[transition-state theory on rev-vdW-DF2//r2SCAN+rVV10] H/Si(110) at a coverage of one H on every top-layer Si atom, etch step (*Si)(*SiH)2SiF + HF(g) → (*Si)(*SiH)SiF2 + *SiH2 (HF breaking the Si-Si chain bond), 1.25 nm² cell (remark: r2SCAN+rVV10 missed its lab check on barriers): log base 10 of the number of barrier crossings per second per open site from the gas at 25 °C and 1 Torr = -20.6, log base 10 of the number of barrier crossings per second per open site from the gas at 250 °C and 1 Torr = -10.4, log base 10 of the number of barrier crossings per second per open site from the gas at 600 °C and 1 Torr = -4.9, log10 of the rate constant in s⁻¹ for reaction from the adsorbed state at 25 °C = -15.4, log10 of the rate constant in s⁻¹ for reaction from the adsorbed state at 250 °C = -3.7
[transition-state theory on HSE06-D3(BJ)//r2SCAN+rVV10] α-cristobalite SiO2(101) with 4.9 single silanols per nm², etch step (*O)3Si(CF3) + HCl(g) → (*O)3SiCl + CHF3(g) (HCl replacing CF3), 1.63 nm² cell (remark: r2SCAN+rVV10 missed its lab check on barriers): log base 10 of the number of barrier crossings per second per open site from the gas at 25 °C and 1 Torr = -37.6, log base 10 of the number of barrier crossings per second per open site from the gas at 250 °C and 1 Torr = -20.2, log base 10 of the number of barrier crossings per second per open site from the gas at 600 °C and 1 Torr = -10.8, log10 of the rate constant in s⁻¹ for reaction from the adsorbed state at 25 °C = -32.5, log10 of the rate constant in s⁻¹ for reaction from the adsorbed state at 250 °C = -13.2, log10 of the rate constant in s⁻¹ for reaction from the adsorbed state at 600 °C = -3.0
[transition-state theory on HSE06-D3(BJ)//r2SCAN+rVV10] clean Si(001)-2×1, with one Ge atom in the nearest like top site that isn't bonded to the site, reaction GeH4(g) → GeH3* + H* (dissociative adsorption) at the two atoms of one dimer (bare Si and bare Si), 2.36 nm² cell (remark: r2SCAN+rVV10 missed its lab check on barriers): decadic logarithm of the rate per available site in 1/s, from the gas phase over the barrier, at 1 Torr and 400 °C = 3.8, decadic logarithm of the rate per available site in 1/s, from the gas phase over the barrier, at 1 Torr and 600 °C = 3.6, decadic logarithm of the rate per available site in 1/s, from the gas phase over the barrier, at 1 Torr and 800 °C = 3.6, decadic logarithm of the rate per available site in 1/s, from the gas phase over the barrier, at 1 Torr and 1000 °C = 3.6, log10 of the rate constant in s⁻¹ from the adsorbed state at 400 °C = 9.0, log10 of the rate constant in s⁻¹ from the adsorbed state at 600 °C = 9.8